Calculated properties

According to r2SCAN with HSE06 band edges, platinum at an interstitial site in luzonite-type Ga<sub>3</sub>AlAs<sub>4</sub> (ordered phase of the alloy) (remark: a lower state may be missing) has a most positive stable charge of 1 e and a lowest stable net charge of 0.00 e.
At the DD-RSH-CAM level, Ge on Mg's site in Mg3CdTe4 in P-43m (an ordered alloy) (remark: a further charge may be stable) shows a most positive stable charge of 2 e and a lowest stable net charge of -1 e.
At the DFT-HSE06 level, Ba on Bi's site in rhombohedral Bi2Te3 in R-3m (remark: a charge may not be stable; a further charge may be stable; this method missed its lab check) shows a most positive stable charge of 1 e and a lowest stable net charge of -1 e.
At the DFT-HSE06 level, Rh on Ga's site in zinc-blende GaSb in F-43m (remark: a lower state may be missing) shows a most positive stable charge of 0.00 e.